Crystal	Case	Functional	Remark	Thermochemical onset at 0 K [eV]
gas-phase ion-pair formation e⁻ + tBu-amd → (CH3)3CNCNC(CH3)3⁺ + CH3⁻ + e⁻	parent molecule: the neutral radical of the N,N'-di-tert-butylacetamidinato ligand	r2SCAN-D4//ωB97X-D3(BJ)	not checked against measurements	8.60